Computed values

Crystal, Symmetry, Theory, Remark, ΔEf [eV/atom]
tetragonal ZnCoB, P4/nmm, SCAN, doubtful: it includes the strain energy of another functional's geometry, 0.00